Calculated properties

Crystal	Symmetry	Theory	Formation energy per atom [eV per atom]
monoclinic La2RuZn	P21/m, no. 11	r²SCAN	-0.31